{"formula": "C2H2_ads on molybdenum (321)", "xc": "rev-vdW-DF2", "change in zero-point vibrational energy (ZPVE) upon adsorption [eV]": 0.06, "net charge of the adsorbed species by Bader analysis [e]": -1.16, "ΔΦ (after minus before adsorption) at one adsorbate per 1.11 nm² [eV]": -0.18, "highest harmonic vibrational frequency of the adsorbate [cm^-1]": 2947}
{"formula": "CO2 on the Al-terminated (001) surface of θ-phase CuAl2", "xc": "rev-vdW-DF2", "change in zero-point vibrational energy (ZPVE) upon adsorption [eV]": 0, "net charge of the adsorbed species by Bader analysis [e]": -1.83, "ΔΦ (after minus before adsorption) at one adsorbate per 1.46 nm² [eV]": 0.13, "highest harmonic vibrational frequency of the adsorbate [cm^-1]": 1273}